{"compound": "MnIr3", "space_group": "I4/mmm, no. 139", "method": "r²SCAN", "⟨q_Bader⟩(Mn) [e]": 0.99, "⟨q_Bader⟩(Ir) [e]": -0.33}
{"compound": "ScTi2Co9", "space_group": "R-3m", "method": "r²SCAN", "⟨q_Bader⟩(Sc) [e]": 1.59, "⟨q_Bader⟩(Ti) [e]": 1.36, "⟨q_Bader⟩(Co) [e]": -0.48}
{"compound": "Sc4MgC2Se", "space_group": "P-6m2", "method": "r²SCAN", "⟨q_Bader⟩(Sc) [e]": 1.63, "⟨q_Bader⟩(Mg) [e]": -0.66, "⟨q_Bader⟩(C) [e]": -2.27, "⟨q_Bader⟩(Se) [e]": -1.32}
{"compound": "YScSe2", "space_group": "R3m", "method": "r²SCAN", "⟨q_Bader⟩(Y) [e]": 1.70, "⟨q_Bader⟩(Sc) [e]": 1.50, "⟨q_Bader⟩(Se) [e]": -1.60}